We ran DFT-r2SCAN on Zr3AsN in Cmcm and found that its nearest neighbours (Zr–N) is 2.23 Å and its nearest neighbours (Zr–As) is 2.73 Å. We ran r²SCAN + SOC on C8H9BO5 in P-1 and found that its valence spin splitting is 0.00 meV, its valence spin splitting coefficient α is 0.00 eV Å, its conduction spin splitting is 0.00 meV and its conduction spin splitting coefficient α is 0.00 eV Å.